First-principles data

With r2SCAN, we obtain for the (010) surface of BaCuBiTe3 (P21/m) (8.8 Å film) an ionization energy of 4.5 eV.
Calculations on the (010) facet of monoclinic Y4N2STe2 (C2/m) (film 7.9 angstroms in thickness) with HSE06 yield an ionization energy of 4.8 eV.
With r2SCAN, we obtain for the (100) facet of orthorhombic SrCaZnP2 (Cmc21) (film 8.2 angstroms in thickness) an ionization energy of 3.7 eV.
Calculations on the (10-11) facet of rhombohedral Li2SrAg2P2 (R-3m) (film 7.4 angstroms in thickness) with HSE06 yield an ionization energy of 3.6 eV.
Calculations on the (001) surface of SrV2O6 (C2/c) (11.2 Å film) with PBEsol+U yield an ionization energy of 6.3 eV.
Calculations on the (110) surface of MgSnBi2 (I-42d) (14.2 Å film) with PBEsol+D3(BJ) yield an ionization energy of 4.3 eV.
Calculations on a Te-for-Se substitution (site 1 of 2) in a sheet of ordered GeS0.25Se0.75 (dopant: Te, 8.33%) with WC yield an ionization energy of 4.3 eV.
With TM, we obtain for the (11-20) facet of rhombohedral SnGe4S4Te (R3m) (film 7.8 angstroms in thickness) an ionization energy of 4.8 eV.
Calculations on the (100) facet of tetragonal Cs2CuAuBr6 (I4/mmm) (film 15.1 angstroms in thickness) with PBEsol yield an ionization energy of 5.9 eV.
Calculations on the (001) facet of tetragonal Cs2CaF4 (I4/mmm) (film 7.4 angstroms in thickness) with HSEsol yield an ionization energy of 7.3 eV.
Calculations on a sheet of Bi2OS2 (C2/m) (2 layers) with r2SCAN+rVV10 yield an ionization energy of 5.4 eV.
With r2SCAN+D4, we obtain for a 2D sheet of monoclinic CuSO4 (P21/m) (N = 3 layers) (remark: not the ground state) an ionization energy of 7.7 eV.